Simulation summary

LiCaNi3Ga in P63mc, hexagonal / PBE / formation enthalpy -0.28 eV atom⁻¹
Cs2AgMnCl6 in P42/mnm, tetragonal / PBE / formation enthalpy -1.38 eV atom⁻¹
RbNa2Zn3As3 in P6322, hexagonal / r²SCAN / formation enthalpy -0.51 eV atom⁻¹
HfNbBe4 in F-43m, cubic / r²SCAN / formation enthalpy -0.15 eV atom⁻¹
UReB3 in P63/mmc, hexagonal / r²SCAN / formation enthalpy -0.58 eV atom⁻¹
LaZnSn in P63/mmc, hexagonal / r²SCAN / formation enthalpy -0.77 eV atom⁻¹
AcSnN in C2/m, monoclinic / r²SCAN+rVV10 / formation enthalpy -0.81 eV atom⁻¹
NaYSi2O4(OH)4 in P21, monoclinic / r²SCAN+rVV10 / formation enthalpy -2.39 eV atom⁻¹
Cs5Pr3Te7 in P2/m, monoclinic / PBE / formation enthalpy -1.21 eV atom⁻¹
K2Ca8O9 in R-3m, rhombohedral / r²SCAN / formation enthalpy -2.84 eV atom⁻¹
Er2CuGe4O12 in P-1 / PBE / formation enthalpy -2.06 eV atom⁻¹
ZnBeGe2N4 in P-42m, tetragonal / r²SCAN+rVV10 / formation enthalpy -0.55 eV atom⁻¹
RbMnBr4 in R-3, rhombohedral / PBE / formation enthalpy -1.05 eV atom⁻¹
K2NiPdF6 in C2/m, monoclinic / r²SCAN+U / formation enthalpy -2.37 eV atom⁻¹
Na3BS3 in R32, rhombohedral / PBE / formation enthalpy -0.93 eV atom⁻¹
SrFe2As2 in I4/mmm, tetragonal / r²SCAN / formation enthalpy -0.64 eV atom⁻¹